First-principles data

Pb2GeS3 [P-3m1, no. 164], under biaxial strain of -1.2% in the (0001) plane by PBEsol => cell parameter a 3.977 Å, unit-cell parameter c 10.09 Å, density 7.011 g/cm³, nearest-neighbor distance averaged over all atoms 2.812 Å, shortest center-to-vertex distance in the Ge coordination polyhedron 2.711 Å, maximum first-shell Ge–neighbour separation r_max 2.711 Å
SnGeS2Se2 [P2/m, no. 10] by PBE+D3(BJ) => cell parameter a 5.936 Å, b 3.637 Å, unit-cell parameter c 6.299 Å, density 5.051 g/cm³, nearest-neighbor distance averaged over all atoms 2.522 Å, β angle of the conventional unit cell 91.83 deg